Computed values

HSE06+SOC gives electrons in LiTaO2 (P63/mmc) a thermopower at 600 K for a doping level of 1e+18 cm⁻³ of -732 μV K⁻¹, a thermopower at 600 K for a doping level of 1e+19 cm⁻³ of -534 μV K⁻¹, a thermopower at 600 K for a doping level of 1e+20 cm⁻³ of -340 μV K⁻¹ and a thermopower at 600 K for a doping level of 1e+21 cm⁻³ of -165 μV K⁻¹. r2SCAN+rVV10 predicts that ordered InAs0.25P0.75 (Amm2) (for T = 600 K) has a median mean free path of heat carriers of 240 nm, a v_median of heat-carrying phonons of 2.4 km/s and a median phonon lifetime (heat-carrying modes) of 99 ps. r2SCAN+U predicts that Mg2TaVO6 (R3) (at 300 K) has a lattice thermal conductivity along the a axis within a single 100 nm grain of 4.2 W/m·K, an intragranular κ_lat along the b axis (grain size 100 nm) of 4.2 W/m·K and a grain-interior phonon thermal conductivity parallel to c at 100 nm grain size of 3.8 W/m·K. r²SCAN gives MoNa3O3F3 (R3) (remark: signs depend on the cell's orientation) a piezoelectric constant e11 of -0.01 C m⁻², a piezoelectric constant e14 of 0.01 C m⁻², a piezoelectric constant e15 of 0.20 C m⁻², a piezoelectric constant e22 of 0.03 C m⁻², a piezoelectric constant e31 of 0.05 C m⁻² and a piezoelectric constant e33 of 0.48 C m⁻². r²SCAN predicts that RuO2F (Pnna) (at 300 K) has a phonon frequency at 50% of cumulative κ_lat (grain size 100 nm) of 71 1/cm and a phonon frequency at 90% of cumulative κ_lat (grain size 100 nm) of 232 1/cm. r²SCAN predicts that pyrochlore La2Hf2O7 (Fd-3m) has a vibrational free energy at 50 K of 57 meV per atom, a vibrational free energy at 100 K of 55 meV per atom, a vibrational free energy at 200 K of 43 meV per atom, a vibrational free energy at 298 K of 23 meV per atom, a vibrational free energy at 600 K of -76 meV per atom and a vibrational free energy at 1000 K of -263 meV per atom. r²SCAN predicts that PdBa4P2 (I-42d) (remark: signs depend on the cell's orientation) has a d14 (SHG) of 27.3 pm/V. r²SCAN predicts that ZnNa2SiO4 (Pc) has a second-order elastic constant C46 of 0.7 GPa. r²SCAN gives Y2VO8As (I-4m2) (for T = 600 K) a lattice thermal conductivity κL in the a direction of 4.2 W/m·K, a κph ∥ b of 4.2 W/m·K and a lattice thermal conductivity κl in the c direction of 5.9 W/m·K. r²SCAN predicts that SnV3 (Pm-3n) (remark: without LO-TO splitting) has a highest optical phonon frequency at Γ of 254 1/cm. r²SCAN predicts that CdSrAsH (P6_3mc) (for T = 300 K) has a lattice heat conductivity of 3.1 W/m·K, an isotopically pure lattice thermal conductivity of 3.2 W/m·K, a polycrystalline lattice thermal conductivity (100 nm grain size) of 2.1 W/m·K, a lattice thermal diffusivity αL of 2.1 mm²/s, a volumetric heat capacity at constant volume of 1.52 MJ/(m³ K) and a heat-capacity-weighted relative anharmonic linewidth (% of phonon frequency) of 1.7. r2SCAN+rVV10 and r2SCAN predicts that Ba4In2Te2S5 (P4/mbm) has a Fröhlich α (holes) of 2.01, a hole polaron stabilization energy of 54 meV, a hole polaron effective mass of 1.1 m_0 and an effective longitudinal optical phonon frequency of 26 meV. r2SCAN+SOC gives holes in Ga4Sr3O9 (P-1) (remark: The holes are so heavy that they may hop rather than move in bands, which the calculation assumes) a thermopower at 300 K for a doping level of 1e+18 cm⁻³ of 725 μV K⁻¹, a thermopower at 300 K for a doping level of 1e+19 cm⁻³ of 526 μV K⁻¹, a thermopower at 300 K for a doping level of 1e+20 cm⁻³ of 327 μV K⁻¹ and a thermopower at 300 K for a doping level of 1e+21 cm⁻³ of 120 μV K⁻¹. HSE06+SOC predicts that electrons in CsK(ClO4)2 (R-3m) has a thermopower at 300 K for a doping level of 1e+18 cm⁻³ of -413 μV K⁻¹, a thermopower at 300 K for a doping level of 1e+19 cm⁻³ of -222 μV K⁻¹ and a thermopower at 300 K for a doping level of 1e+20 cm⁻³ of -72 μV K⁻¹. r²SCAN predicts that kyanite-type Al2GeO5 (P-1) (for T = 600 K) has a lattice thermal conductivity along the a axis within a single 100 nm grain of 7.1 W/m·K, an intragranular κ_lat along the b axis (grain size 100 nm) of 5.6 W/m·K and a grain-interior phonon thermal conductivity parallel to c at 100 nm grain size of 6.8 W/m·K. HSE06+SOC gives electrons in Y2Te4O11 (C2/c) a thermopower at 600 K for a doping level of 1e+18 cm⁻³ of -745 μV K⁻¹, a thermopower at 600 K for a doping level of 1e+19 cm⁻³ of -547 μV K⁻¹, a thermopower at 600 K for a doping level of 1e+20 cm⁻³ of -349 μV K⁻¹ and a thermopower at 600 K for a doping level of 1e+21 cm⁻³ of -156 μV K⁻¹. HSE06+SOC gives TaP (I4_1md) an a-axis electrical conductivity per relaxation time σ/τ of the undoped material at 300 K of 24 ×10¹⁸ per Ω m s, an a-axis electrical conductivity per relaxation time σ/τ of the undoped material at 600 K of 38 ×10¹⁸ per Ω m s, an a-axis electrical conductivity per relaxation time σ/τ of the undoped material at 900 K of 53 ×10¹⁸ per Ω m s, a σc/τ (undoped, 300 K) of 6.1 ×10¹⁸ per Ω m s, a σc/τ (undoped, 600 K) of 12 ×10¹⁸ per Ω m s and a σc/τ (undoped, 900 K) of 18 ×10¹⁸ per Ω m s. r2SCAN+SOC gives electrons in InTeS (P21/c) (remark: The undoped crystal's own electrons and holes change the coefficient by 10 μV/K or more up to 10¹⁹ per cm³ at 300 K, up to 10²⁰ at 600 K and up to 10²⁰ at 900 K, and the second set's often at heavier doping and lower temperature too. Those values, of which some even have their sign reversed, hang on the gap, and on giving electrons and holes the same relaxation time. r2SCAN usually makes a gap too narrow. HSE06 gives these bands a gap of 0.46 eV) a maximum power factor divided by relaxation time at 300 K with a Seebeck coefficient magnitude of at least 100 μV/K of 4.1 ×10¹⁰ W/(m K² s) and a maximum power factor divided by relaxation time at 900 K with a Seebeck coefficient magnitude of at least 100 μV/K of 21 ×10¹⁰ W/(m K² s). r2SCAN and r2SCAN+rVV10 gives BiMg2SrSb (P3m1) a high-frequency dielectric constant ε∞ of 9.28, an ionic dielectric constant of 5.19, a refraction index of 3.05, a birefringence of 0.002, a normal-incidence reflectance below the band gap of 0.256 and an electronic contribution to the polarizability of 27.0 Å³ per formula unit. r2SCAN+SOC predicts that holes in monoclinic VLiO3 (C2/c) (remark: The holes are so heavy that they may hop rather than move in bands, which the calculation assumes) has a thermopower at 600 K for a doping level of 1e+18 cm⁻³ of 826 μV K⁻¹, a thermopower at 600 K for a doping level of 1e+19 cm⁻³ of 628 μV K⁻¹, a thermopower at 600 K for a doping level of 1e+20 cm⁻³ of 430 μV K⁻¹ and a thermopower at 600 K for a doping level of 1e+21 cm⁻³ of 231 μV K⁻¹. r2SCAN+SOC predicts that PtRb2Te2 (Immm) (remark: The undoped crystal's own electrons and holes change the coefficient by 10 μV/K or more up to 10¹⁹ per cm³ at 900 K, and the second set's often at heavier doping and lower temperature too. Those values hang on the gap, and on giving electrons and holes the same relaxation time. r2SCAN usually makes a gap too narrow. HSE06 gives these bands a gap of 1.57 eV) has an intrinsic carrier concentration ni at T = 600 K of 7.8e+15 cm⁻³ and an intrinsic carrier concentration ni at T = 900 K of 5.1e+17 cm⁻³. r2SCAN+U gives Co3NiLa4O12 (P-1) a constant-volume specific heat (Cv, 298 K) of 0.409 kJ/(kg K). r²SCAN predicts that InSbSe (Cm) has an index of refraction (polarization at polar angle 14° from z, azimuth 180° from x) of 3.183, a n (E ∥ b) of 3.511 and an index of refraction (polarization at polar angle 76° from z, azimuth 0° from x) of 3.692. r2SCAN+rVV10 predicts that CrCu2Se4 (I-42m) (for T = 300 K) has a lattice thermal conductivity κL in the a direction of 6.2 W/m·K, a κph ∥ b of 6.2 W/m·K and a lattice thermal conductivity κl in the c direction of 1.4 W/m·K.